Computed values

Neutral bromine on the iodine site in Mn2Cl2BrI [Cm] (24-atom cell, from the pure elements) was studied in rVV10, where its defect formation enthalpy ΔH_f equals -0.56 eV. Within PBEsol, a niobium-for-scandium substitution (next to 2 Hf, 9 Sc and 1 Zr) in ZrHf2Sc8 [P-1] (1 in 24) is found to have a N(E) within ~0.4 eV of E_F of 1.475 states/eV per atom. A silver-for-cadmium substitution (next to 4 S) in Cd3Mg2S4Te [I-4m2] (1 in 15) was studied in MACE-MPA-0 (machine-learned potential), where its substitution energy equals 1.18 eV. Within r²SCAN, Bi3PtBa [Pmn21] is found to have a cell length a of 7.096 Å, a lattice parameter b of 6.659 Å, a lattice constant c of 6.644 Å, a crystal density of 10.15 g/cm3, a mean nearest-neighbour (NN) spacing of 2.879 Å and a minimum nearest-neighbour distance of 2.718 Å. Within r²SCAN+rVV10, Cr2Hf3N5 [I4/mmm] is found to have a N(E) within ~0.2 eV of E_F of 0.302 states/eV per atom, a spin polarization near the Fermi level of 28.34 % and a maximum spin magnetic moment on a single atom of 2.860 μB. Within PBEsol, CdCu2I4 [Fmm2] is found to have a hole effective mass m_h* harmonically averaged over directions of 0.541 m₀. Within SevenNet-0 (machine-learned potential), a neutral boron interstitial defect in Nb5SrO8 [P4/m] (28-atom cell, from the pure elements) is found to have a defect formation enthalpy ΔH_f of 0.40 eV. Within r²SCAN+SOC, the (10-10) surface of TiTa6Nb2 [P-3m1] (8.0 Å film) is found to have an E_vac − E_F of 3.90 eV. Within r²SCAN, Re3Ti5 [Pmm2] is found to have a N(E) within ~0.4 eV of E_F of 1.120 states/eV per atom, a G_H of 81.78 GPa, a Young's modulus (Voigt–Reuss–Hill average) of 213.4 GPa, a Poisson's ratio (Hill) of 0.305, a longitudinal wave velocity of the polycrystalline aggregate of 5.254 km/s and a shear sound speed (polycrystalline) of 2.785 km/s. the (110) Mo8Ta3 surface [C2/m] (8.3 Å film) was studied in r²SCAN+rVV10, where its surface energy γ equals 3.69 J m⁻². Within PBEsol, the (101) InAu4Sc5 surface [P4/mmm] (13.2 Å film) is found to have a N(E) within ~0.2 eV of E_F of 0.870 states/eV per atom. Within r²SCAN, the (110) surface of Nb3Au2 [I4/mmm] (4.8 Å film) is found to have a mean nearest-neighbour (NN) spacing of 2.689 Å, a separation of the film's two opposite outermost atomic planes of 2.625 Å and a minimum nearest-neighbour distance of 2.604 Å.